Calculated properties

r2SCAN gives a (10-10)-oriented surface of breithauptite (NiSb) (space group P63/mmc, no. 194) (d_slab = 13.6 Å) a density of states within about 0.2 eV of the Fermi level of 0.549 states/eV per atom.

PBE gives the (010) Ca2PtZn surface (space group Amm2, no. 38) (d_slab = 6.3 Å) a density of states within about 0.2 eV of the Fermi level of 0.460 states/eV per atom.

AM05 gives the (100) HfCoNiSi2 surface (space group I-4m2, no. 119) (d_slab = 7.4 Å) (remark: doubtful: the cells may differ in a second way, such as a distortion that only some of them made, so their differences needn't come from the stated change) a density of states within about 0.2 eV of the Fermi level of 0.716 states/eV per atom.

PBE gives Ni2Cu (space group P-3m1, no. 164) a density of states within about 0.2 eV of the Fermi level of 1.380 states/eV per atom, a mean Fermi velocity of 2.415 10⁵ m/s, a spin polarisation near the Fermi level of -69.73 % and a largest spin moment on one atom of 0.456 μB.

PBE+D3 gives the (11-20) AgAuCuSn surface (space group P3m1, no. 156) (d_slab = 8.4 Å) (remark: doubtful: the k-mesh, or the interpolation on it, may be too coarse) a density of states within about 0.2 eV of the Fermi level of 0.325 states/eV per atom.

revPBE predicts that WP (space group P-6m2, no. 187) has a density of states within about 0.2 eV of the Fermi level of 0.372 states/eV per atom and a mean Fermi velocity of 6.968 10⁵ m/s.

optB88-vdW predicts that ZrTi4N5 (space group Immm) has a density of states within about 0.2 eV of the Fermi level of 0.417 states/eV per atom.

PBE predicts that the (100) TiNbP2 surface (space group Imm2, no. 44) (d_slab = 6.6 Å) has a density of states within about 0.2 eV of the Fermi level of 0.994 states/eV per atom.